With hybrid DFT (HSE06), we obtain for a substitutional Cd atom (Cd(Si)) in diamond cubic Si (in its lowest form at each charge) a relaxation volume at charge -1, Fermi level at the top of the valence band of 10.1 Å3, a V_rel (q = -1, E_F = CBM) of 13.0 Å3, a ∂E^f/∂ε_biax, (001) plane, tensile ε > 0, q = -1, E_F = VBM of -78 meV/%, a strain derivative of the defect formation energy for uniaxial stress along [110] (tensile strain positive), charge state -1, E_F at the VBM, minimum over defect orientations of -63 meV/% and a formation energy change per unit tensile strain under [110] uniaxial stress, highest value over orientations, q = -1, E_F at the valence band maximum of -10 meV/%. Calculations on Mo on Co's site in hcp Co (P63/mmc) with RPBE (remark: this method missed its lab check) yield a defect relaxation volume of 3.6 Å3, a dE_f/dε for biaxial strain in the (001) plane, tension positive of -79 meV/% and a ∂E_form/∂ε for [100] uniaxial loading with free lateral relaxation, tensile strain positive of -22 meV/%. With DFT (r2SCAN), we obtain for the B–B complex (B(Si)–B(C)) in 3C-SiC (in its lowest form at each charge) (remark: not checked against measurements) a relaxation volume at charge +1, Fermi level at the top of the valence band of -0.4 Å3, a V_rel (q = +1, E_F = CBM) of -0.9 Å3, a minimum dE_f/dε over defect orientations for biaxial tensile strain in the (001) plane, q = +1, E_F at the VBM of -19 meV/%, a max. slope of formation energy vs. (001) biaxial tensile strain across orientational variants of the defect, q = +1, E_F = VBM of 22 meV/%, a strain derivative of the defect formation energy for uniaxial stress along [110] (tensile strain positive), charge state +1, E_F at the VBM, minimum over defect orientations of -32 meV/% and a formation energy change per unit tensile strain under [110] uniaxial stress, highest value over orientations, q = +1, E_F at the valence band maximum of 29 meV/%. With DFT-PBEsol, we obtain for a F interstitial defect (F(i)) in α-Al2O3 (#167) (in the lowest form on its migration path) (remark: a rival form or path lies close; not checked against measurements) a relaxation volume at charge +1, Fermi level at the top of the valence band of 11.9 Å3 and a V_rel (q = +1, E_F = CBM) of 20.1 Å3. With hybrid DFT (HSE06), we obtain for Ge-site Mo (Mo(Ge)) in rutile GeO2 (in its lowest form at each charge) (remark: not checked against measurements) a relaxation volume ΔV_rel of the 0 charge state of 6.4 Å3. Calculations on F on O's site next to a vacancy of O in HfSiO4 (I41/amd) (in its lowest form at each charge) with DD-r²SCAN (remark: not checked against measurements) yield a relaxation volume at charge -1, Fermi level at the top of the valence band of -0.4 Å3, a V_rel (q = -1, E_F = CBM) of -4.3 Å3, a ∂E^f/∂ε_biax, (001) plane, tensile ε > 0, q = -1, E_F = VBM of -49 meV/%, a strain derivative of the defect formation energy for uniaxial stress along [100] (tensile strain positive), charge state -1, E_F at the VBM, minimum over defect orientations of -50 meV/% and a formation energy change per unit tensile strain under [100] uniaxial stress, highest value over orientations, q = -1, E_F at the valence band maximum of 4 meV/%. Calculations on Cr on Cu's site in CuAl2 (I4/mcm) with DFT (r2SCAN) (remark: it's magnetic in only some functionals) yield a defect relaxation volume (192-site supercell) of 5.2 Å3, a shortest defect–Cu distance of 2.43 Å, a Bader charge on the Cr point-defect atom of -1.13 e and a μ_Cr of the defect atom (local, > 0 if aligned with the cell moment) of 2.62 μ_B. With DFT-PBEsol, we obtain for the vacancy–C complex (V(O)–C(O)) in HfO2 (#29) (in the lowest form on its migration path) (remark: a rival form or path lies close; not checked against measurements) a relaxation volume at charge -2, Fermi level at the top of the valence band of 5.6 Å3 and a V_rel (q = -2, E_F = CBM) of 1.9 Å3. With DD-r²SCAN, we obtain for In-site Si (Si(In)) in cubic In2O3 (in its lowest form at each charge) (remark: not checked against measurements) a relaxation volume at charge +1, Fermi level at the top of the valence band of -15.5 Å3, a V_rel (q = +1, E_F = CBM) of -9.8 Å3, a ∂E^f/∂ε_biax, (001) plane, tensile ε > 0, q = +1, E_F = VBM of 178 meV/%, a strain derivative of the defect formation energy for uniaxial stress along [110] (tensile strain positive), charge state +1, E_F at the VBM, minimum over defect orientations of 40 meV/% and a formation energy change per unit tensile strain under [110] uniaxial stress, highest value over orientations, q = +1, E_F at the valence band maximum of 83 meV/%. Calculations on interstitial Mo in wurtzite GaN (P63mc) (in its lowest form at each charge) with DD-r²SCAN (remark: not checked against measurements) yield a relaxation volume at charge +3, Fermi level at the top of the valence band of 18.8 Å3, a V_rel (q = +3, E_F = CBM) of 36.9 Å3, a ∂E^f/∂ε_biax, (001) plane, tensile ε > 0, q = +3, E_F = VBM of -496 meV/%, a strain derivative of the defect formation energy for uniaxial stress along [100] (tensile strain positive), charge state +3, E_F at the VBM, minimum over defect orientations of -178 meV/% and a formation energy change per unit tensile strain under [100] uniaxial stress, highest value over orientations, q = +3, E_F at the valence band maximum of -161 meV/%. Calculations on Sb on Ga's site at the extrinsic stacking fault on (111) in GaAs (F-43m) (charge 0) with r²SCAN (VASP) yield a defect relaxation volume away from the fault, in the bulk-like region of 21.1 Å3. Calculations on the vacancy–O complex (V(N)–O(N)) in θ-TaN (in the lowest form on its migration path) with DFT-PBEsol (remark: a rival form or path lies close; not checked against measurements) yield a defect relaxation volume of 0.0 Å3.